First-principles data

CuAuS4 in P2_1/m was studied in r²SCAN+rVV10, where its magnetic moment equals 0.00 μB/atom. Within BEEF-vdW, Tc2Al5 in C2/m is found to have a magnetic moment of 0.00 μB/atom. zirconium silicon telluride (ZrSiTe) in P4/nmm was studied in HSE06+D3, where its magnetic moment equals 0.00 μB/atom. TiV4PdSb2 in P-4m2 was studied in r2SCAN meta-GGA, where its magnetic moment equals 0.00 μB/atom. Within r²SCAN+U, Sr2CoWO6 in P21/c is found to have a magnetic moment of 0.00 μB/atom. Within r2SCAN meta-GGA, Li3Y2Ni2Sb3 in P3m1 is found to have a magnetic moment of 0.00 μB/atom. YBiCr2O8 in F222 was studied in r²SCAN+U, where its magnetic moment equals 0.17 μB/atom. Within r2SCAN meta-GGA, GdRu6As4 in P-6m2 is found to have a magnetic moment of 0.64 μB/atom.